When the (0001) surface of Pb2Hf2Ge11O30 (P-31m) (against: GaN) is calculated with band alignment in DD-RSH-CAM (as a correction to r2SCAN+rVV10) (remark: about 1.6 eV more on a face of like energy), the CBO with respect to GaN (DD-RSH-CAM) is -4.99 eV and the minimum carrier injection barrier from GaN (DD-RSH-CAM) is -4.99 eV.